{"compound": "h-BN", "space_group": "P63/mmc", "system": "Be on B's site, at the measured lattice, charge 0, spin 1/2, about C2v symmetry, nucleus: N with 3 B at 1.44 to 1.45 Å, 4.24 Å from the atom with the most spin", "method": "HSE06", "isotropic ¹⁴N hyperfine coupling a [MHz]": 1.90, "axial ¹⁴N hyperfine coupling b (A∥ = a + 2b) [MHz]": 2.32, "quadrupole coupling eQVzz/h of ¹⁴N [MHz]": 0.28, "field-gradient asymmetry η": 0.67, "net spin on the atom (in its Voronoi cell) [electrons]": 0.043, "net s spin on the atom (in its PAW sphere) [electrons]": 0.001}
{"compound": "gallium mononitride (GaN)", "system": "point defect Ta_{Ga}, charge +1, spin 1/2, about Cs symmetry, nucleus: N with 3 Ga at 1.97 to 1.98 Å and 1 Ta at 2.02 Å, 2.02 Å from the atom with the most spin", "method": "PBEsol on HSE06 geometries", "isotropic ¹⁴N hyperfine coupling a [MHz]": 0.10, "axial ¹⁴N hyperfine coupling b (A∥ = a + 2b) [MHz]": 1.00, "quadrupole coupling eQVzz/h of ¹⁴N [MHz]": -1.05, "net spin on the atom (in its Voronoi cell) [electrons]": 0.035}
{"compound": "wurtzite AlN", "space_group": "P63mc", "system": "Zr on Al's site, charge -1, spin 1, about C3v symmetry, nucleus: N with 3 Al at 1.83 to 1.86 Å and 1 Zr at 2.14 Å, 2.14 Å from the atom with the most spin, mean of 3 alike", "method": "PBEsol on HSE06 geometries", "isotropic ¹⁴N hyperfine coupling a [MHz]": -0.60, "axial ¹⁴N hyperfine coupling b (A∥ = a + 2b) [MHz]": 1.02, "quadrupole coupling eQVzz/h of ¹⁴N [MHz]": -0.69, "net spin on the atom (in its Voronoi cell) [electrons]": 0.076}